First-principles data

Q: What does r2SCAN+rVV10//rev-vdW-DF2 give for CH₂CHC(O)CHCCHC* → CHCHC(O)CHCCHC* + H* on Ru(0001) (remark: the same calculation in rev-vdW-DF2 missed its lab check)?
A: The intrinsic activation energy of the surface step, from the adsorbed reactant is 0.39 eV.